With LAK on r²SCAN geometries, we obtain for a Ga atom (bonded to 4 O; 3.04 Å from the defect) at an O vacancy holding one H (charge -1; as H on metal; the missing O was bonded to 1 Ga and 2 Zn; nearest metals Zn at 1.6 Å, Ga at 1.7 Å, Zn at 2.1 Å, Zn at 3.2 Å and Ga at 3.3 Å) in amorphous phase of In-Ga-Zn-O with 1:1:2 cation stoichiometry (remark: such values missed their lab check; a learned potential made the glass; it may ionize in a larger cell; metals trap two of the electrons, and in HSE06 such forms are almost never as stable as charge +1) a quadrupole coupling C_Q of ⁷¹Ga of -16.0 MHz. With r2SCAN meta-GGA, we obtain for a Cl<sub>O</sub> center in monoclinic zirconium(IV) oxide (charge +3, on the O site with 3 Zr at 2.05 to 2.16 Å, atom: Cl with 2 O at 1.80 to 2.10 Å and 5 Zr at 2.50 to 3.30 Å, part of the defect) (remark: metastable, as the same atoms form a lower defect) a Bader charge of Cl (ground state) of 0.01 e.